DFT results

Crystal; Symmetry; Method; Calculated mBJ band gap [eV]
In3AlAs2P2; Pmc21; mBJ; 1.62
potassium tin iodide (KSn2I5); #140; mBJ; 1.82
BeCN2; #36; mBJ; 2.01
ordered K0.5Li0.5ScSe2; #166; mBJ; 1.83
Ti-Au-Ga compound TiAuGa; #216; mBJ; 0.68
strontium tin iodide (Sr2SnI6); #164; mBJ; 2.37
potassium platinum arsenide (K2PtAs2); #62; mBJ; 1.79